First-principles data

laurite (RuS2) by PET-OMAD-S (machine-learned potential) → polycrystalline longitudinal elastic wave velocity v_l 7.247 km/s, transverse elastic wave velocity in the polycrystal 4.349 km/s, θ_D^el 587.9 K
ordered Sc0.5Al0.5N (space group Pmc21) by DFT (PBEsol) (remark: doubtful) → c-axis length 4.458 Å
BaRu2C2 (space group I4/mmm) by BLYP → volume per atom 17.5 Å^3/atom
RbCrTeS (space group Cm) by HSE06 hybrid DFT → calculated energy gap 1.40 eV